{"formula": "NbAs", "sg": "No. 109", "case": "free-standing 0.68 nm thick (112) film, asymmetric slab of 6 atomic layers, ordered N adlayer of 3.2 atoms/nm² on the Nb-terminated top surface, T = 300 K, transport along [1-10]", "xc": "PBEsol on rescaled r2SCAN geometries", "remark": "not checked against measurements; functionals differ widely on its moments", "ballistic conductance per width [G₀/nm]": 1.75, "ballistic conductance per cross-sectional area [×10¹⁵ S/m²]": 0.202, "ratio to the bulk's ballistic conductance per area": 3.28, "ratio to the bulk's conductivity (at the same constant relaxation time)": 0.846, "ratio to the clean film's ballistic conductance (along the same crystal direction)": 0.493}
{"formula": "RhSi", "sg": "Pnma", "case": "free-standing 0.46 nm thick (010) film, 3 atomic layers, 300 K, current along [100]", "xc": "PBEsol on rescaled r2SCAN geometries", "remark": "not checked against measurements; functionals differ widely on its moments", "ballistic conductance per width (Fermi level shifted by -0.2 eV) [G₀/nm]": 2.24, "ballistic conductance per width (Fermi level shifted by -0.1 eV) [G₀/nm]": 2.77, "ballistic conductance per width (Fermi level shifted by +0.1 eV) [G₀/nm]": 2.96, "ballistic conductance per width (Fermi level shifted by +0.2 eV) [G₀/nm]": 3.18}
{"formula": "WSi₂", "sg": "No. 139", "case": "free-standing 1.14 nm thick (110) film, 5 layers of atoms, upper face decorated with ordered hydrogen adatoms (5.6 nm⁻²), J ∥ [1-10], T = 300 K", "xc": "PBEsol + non-self-consistent spin-orbit coupling on rescaled r2SCAN geometries", "remark": "not checked against measurements", "ballistic conductance per width [G₀/nm]": 5.88, "ballistic conductance per cross-sectional area [×10¹⁵ S/m²]": 0.402, "ratio to the bulk's ballistic conductance per area": 3.04, "ratio to the bulk's conductivity (at the same constant relaxation time)": 1.63, "ratio to the clean film's ballistic conductance (along the same crystal direction)": 0.940}
{"formula": "Al3Sc", "sg": "Pm-3m", "case": "free-standing 1.3 nm thick (110) film, 9 atomic layers, both faces Al-terminated, with 4.2 O atoms/nm² adsorbed in an ordered layer on the top face, 300 K, current along [1-10]", "xc": "RPBE on rescaled r2SCAN geometries", "remark": "not checked against measurements", "ballistic conductance per width (Fermi level shifted by -0.2 eV) [G₀/nm]": 5.01, "ballistic conductance per width (Fermi level shifted by -0.1 eV) [G₀/nm]": 5.94, "ballistic conductance per width (Fermi level shifted by +0.1 eV) [G₀/nm]": 5.18, "ballistic conductance per width (Fermi level shifted by +0.2 eV) [G₀/nm]": 4.87}
{"formula": "Ta₂N", "sg": "No. 164", "case": "free-standing 0.71 nm thick (10-10) film, 8-layer slab, Ta-terminated on both sides, outermost Ta–Ta interlayer spacing 0.89 Å before relaxation, transport along [0001] at 300 K", "xc": "r2SCAN", "remark": "not checked against measurements; magnetic here, unlike the bulk, perhaps spuriously; functionals differ widely on its moments", "ballistic conductance per width (Fermi level shifted by -0.2 eV) [G₀/nm]": 6.36, "ballistic conductance per width (Fermi level shifted by -0.1 eV) [G₀/nm]": 5.65, "ballistic conductance per width (Fermi level shifted by +0.1 eV) [G₀/nm]": 6.80, "ballistic conductance per width (Fermi level shifted by +0.2 eV) [G₀/nm]": 6.75}
{"formula": "TaP", "sg": "I41md", "case": "free-standing 3.04 nm thick (112) film, 28 atomic layers, unlike faces with the top one Ta-terminated, 300 K, current along [11-1]", "xc": "r2SCAN", "remark": "not checked against measurements; magnetic here, unlike the bulk, perhaps spuriously; functionals differ widely on its moments", "ballistic conductance per width (Fermi level shifted by -0.2 eV) [G₀/nm]": 3.67, "ballistic conductance per width (Fermi level shifted by -0.1 eV) [G₀/nm]": 3.45, "ballistic conductance per width (Fermi level shifted by +0.1 eV) [G₀/nm]": 3.98, "ballistic conductance per width (Fermi level shifted by +0.2 eV) [G₀/nm]": 4.97}
{"formula": "AuAl₂", "sg": "No. 225", "case": "free-standing 1.1 nm thick (100) film, thickness 7 atomic layers, two Al-terminated surfaces, T = 300 K, I ∥ [001]", "xc": "r2SCAN", "remark": "not checked against measurements", "ballistic conductance per width (Fermi level shifted by -0.2 eV) [G₀/nm]": 10.6, "ballistic conductance per width (Fermi level shifted by -0.1 eV) [G₀/nm]": 10.8, "ballistic conductance per width (Fermi level shifted by +0.1 eV) [G₀/nm]": 10.5, "ballistic conductance per width (Fermi level shifted by +0.2 eV) [G₀/nm]": 10.3}
{"formula": "Nb₃Al", "sg": "No. 223", "case": "free-standing 1.09 nm thick (111) film, thickness 15 atomic layers, two Al-terminated surfaces, T = 300 K, I ∥ [10-1]", "xc": "RPBE on rescaled r2SCAN geometries", "remark": "not checked against measurements", "ballistic conductance per width [G₀/nm]": 3.22, "ballistic conductance per cross-sectional area [×10¹⁵ S/m²]": 0.227, "ratio to the bulk's ballistic conductance per area": 0.230, "ratio to the bulk's conductivity (at the same constant relaxation time)": 0.110}
{"formula": "PdSi", "sg": "No. 62", "case": "free-standing 0.56 nm thick (100) film, 8-atomic-layer slab, both surfaces Si-terminated, unrelaxed spacing of 0.97 Å to the subsurface Pd layer, T = 300 K, transport along [010]", "xc": "PBEsol on rescaled r2SCAN geometries", "remark": "not checked against measurements", "ballistic conductance per width [G₀/nm]": 3.62, "ballistic conductance per cross-sectional area [×10¹⁵ S/m²]": 0.505, "ratio to the bulk's ballistic conductance per area": 1.01, "ratio to the bulk's conductivity (at the same constant relaxation time)": 0.578}
{"formula": "Ag", "sg": "No. 225", "case": "free-standing 1.19 nm thick (111) film, 5 layers of atoms, upper face decorated with ordered hydrogen adatoms (6.9 nm⁻²), J ∥ [10-1], T = 300 K", "xc": "r2SCAN", "remark": "not checked against measurements; the adsorbed layer is unstable against desorbing as molecules", "ballistic conductance per width [G₀/nm]": 8.66, "ballistic conductance per cross-sectional area [×10¹⁵ S/m²]": 0.566, "ratio to the bulk's ballistic conductance per area": 0.624, "ratio to the bulk's conductivity (at the same constant relaxation time)": 0.441, "ratio to the clean film's ballistic conductance (along the same crystal direction)": 0.608}
{"formula": "CuAl₂", "sg": "No. 140", "case": "free-standing 0.75 nm thick (101) film, conduction along [1-1-1] at 300 K, slab of 12 atomic layers cleaved to leave Al 0.34 Å above the underlying Cu plane on each face, ordered array of 4.3 Cl adatoms per nm² on the upper face", "xc": "RPBE on rescaled r2SCAN geometries", "remark": "not checked against measurements", "ballistic conductance per width (Fermi level shifted by -0.2 eV) [G₀/nm]": 4.77, "ballistic conductance per width (Fermi level shifted by -0.1 eV) [G₀/nm]": 5.05, "ballistic conductance per width (Fermi level shifted by +0.1 eV) [G₀/nm]": 5.28, "ballistic conductance per width (Fermi level shifted by +0.2 eV) [G₀/nm]": 4.37}
{"formula": "Os2Al3", "sg": "I4/mmm", "case": "free-standing 2.2 nm thick (110) film, 10 atomic layers, 300 K, current along [1-10]", "xc": "RPBE on rescaled r2SCAN geometries", "remark": "not checked against measurements", "ballistic conductance per width (Fermi level shifted by -0.2 eV) [G₀/nm]": 17.0, "ballistic conductance per width (Fermi level shifted by -0.1 eV) [G₀/nm]": 15.7, "ballistic conductance per width (Fermi level shifted by +0.1 eV) [G₀/nm]": 11.0, "ballistic conductance per width (Fermi level shifted by +0.2 eV) [G₀/nm]": 9.73}
{"formula": "Ru2Al3", "sg": "I4/mmm", "case": "free-standing 1.31 nm thick (110) film, 6 atomic layers, 300 K, current along [1-10]", "xc": "r2SCAN", "remark": "not checked against measurements", "ballistic conductance per width (Fermi level shifted by -0.2 eV) [G₀/nm]": 8.89, "ballistic conductance per width (Fermi level shifted by -0.1 eV) [G₀/nm]": 8.58, "ballistic conductance per width (Fermi level shifted by +0.1 eV) [G₀/nm]": 7.05, "ballistic conductance per width (Fermi level shifted by +0.2 eV) [G₀/nm]": 5.62}
{"formula": "Mo₃Al", "sg": "No. 223", "case": "free-standing 1.18 nm thick (100) film, 9-layer slab, Al/Mo-terminated on both sides, transport along the lower-conductivity in-plane <100> direction at 300 K", "xc": "PBEsol on rescaled r2SCAN geometries", "remark": "not checked against measurements", "ballistic conductance per width [G₀/nm]": 8.95, "ballistic conductance per cross-sectional area [×10¹⁵ S/m²]": 0.593, "ratio to the bulk's ballistic conductance per area": 1.07, "ratio to the bulk's conductivity (at the same constant relaxation time)": 0.735}
{"formula": "OsAl", "sg": "No. 221", "case": "free-standing 0.75 nm thick (100) film, thickness 5 atomic layers, two Al-terminated surfaces, T = 300 K, I ∥ [011]", "xc": "PBEsol on rescaled r2SCAN geometries", "remark": "not checked against measurements", "ballistic conductance per width (Fermi level shifted by -0.2 eV) [G₀/nm]": 7.32, "ballistic conductance per width (Fermi level shifted by -0.1 eV) [G₀/nm]": 6.04, "ballistic conductance per width (Fermi level shifted by +0.1 eV) [G₀/nm]": 4.95, "ballistic conductance per width (Fermi level shifted by +0.2 eV) [G₀/nm]": 4.33}
{"formula": "TaN", "sg": "Fm-3m", "case": "free-standing 1.14 nm thick (111) film, 9 atomic layers, both faces Ta-terminated, 300 K, current along [10-1]", "xc": "RPBE on rescaled r2SCAN geometries", "remark": "not checked against measurements", "ballistic conductance per width (Fermi level shifted by -0.2 eV) [G₀/nm]": 12.3, "ballistic conductance per width (Fermi level shifted by -0.1 eV) [G₀/nm]": 13.8, "ballistic conductance per width (Fermi level shifted by +0.1 eV) [G₀/nm]": 14.0, "ballistic conductance per width (Fermi level shifted by +0.2 eV) [G₀/nm]": 14.6}